Computed values

Task: estimate the r2SCAN result for Zn2SnO4 (P4122) doped to 3.1×10²¹ cm⁻³ with Zr on the Zn sublattice (12.5% of sites) (periodic array of neutral dopants, site beside 4 O, at the undoped r2SCAN lattice, second-lowest competing form, site symmetry 2) (remark: not checked against measurements).
Answer: energy relative to the preferred form with site symmetry 1 0.72 eV, ⟨d_NN⟩ around Zr 1.979 Å, shortest Zr nearest-neighbor distance 1.959 Å, maximum Zr–ligand bond length 1.999 Å and Zr displacement from the substitutional site 0.03 Å